Simulation summary

Calculations on Ir2Ru4Mn3Hf3 [P4/mmm] with SevenNet-l3i5 (machine-learned potential) yield an elastic constant C44 of 52.53 GPa, a Poisson's ratio (Hill average) of 0.373, a longitudinal speed of sound in a polycrystal of 4.420 km/s, a transverse speed of sound in a polycrystal of 1.991 km/s and an elastic Debye temperature of 266.2 K. With DFT-HSE06, we obtain for Pd2CaGeSi [P4/nmm] a bulk modulus of 103 GPa. With PET-OMat-S (machine-learned potential), we obtain for In5Sb3As2 [C2] a shear modulus (Hill average) of 20.74 GPa, a Young's modulus (Hill average) of 53.37 GPa, a Poisson's ratio (Hill average) of 0.286, a Vickers hardness (empirical estimate) of 3.132 GPa, a longitudinal speed of sound in a polycrystal of 3.589 km/s and a transverse speed of sound in a polycrystal of 1.963 km/s. With DFT-r2SCAN, we obtain for YLaMgO4 [Aem2] a mean electron effective mass of 1.15 electron masses.